First-principles data

[GGA-PBEsol] Sc2Zr9MoN12 (C2/m): average volume per atom = 11.5 A^3/atom
[r²SCAN] Zn4TeS3 (P3m1): average volume per atom = 21.7 A^3/atom